- Ti5MoRu4 [#123], applied [001]–[110] shear of +1.5%: HSE calculated band-gap energy 0.00 eV
- Rb3KCu2Sb2 [Pm]: HSE calculated band-gap energy 1.78 eV
- Pt2Pb3 [#164], lattice parameters set to Pt2In3 values: GGA-PBEsol calculated band-gap energy 0.00 eV
- YHfSb [#129]: HSE calculated band-gap energy 0.00 eV
- beta1-Cu3Al, ε = +1% along [111], all other strain components zero: SCAN calculated band-gap energy 0.00 eV
- Sr2InBi5 [#65], applied [100]–[010] shear of +2.25%: r2SCAN+SOC calculated band-gap energy 0.00 eV
- tetragonal AGS, uniaxial strain ε = +3% along [100]: HSE calculated band-gap energy 2.27 eV [lab value: unstrained AgGaS2 (chalcopyrite, I-42d): band gap 2.69 eV (300 K, direct)]
- ReNiSn [#216]: LDA calculated band-gap energy 0.00 eV
- Cu2C3S3 [#2], P = 9 GPa: GGA-PBEsol calculated band-gap energy 0.00 eV
- Ti3Nb3CN5 [#156], lattice parameters set to Ti3Cr3CN5 values: TASK calculated band-gap energy 0.00 eV
- C8H6Te2 [#14], P = 2 GPa: PBE0-1/3 calculated band-gap energy 3.52 eV
- K2ZrCl4Br2 [#87]: DD-r2SCANH calculated band-gap energy 6.27 eV